Simulation summary

monoclinic PdTaNbSe6 in Cm was studied in rVV10, where its volume equals 23.0 Å³ per atom. The (11-20) face of 1T-NiTe2 in P-3m1 (9.6 Å thick) was studied in GGA-PBEsol, where its surface energy equals 0.72 J/m².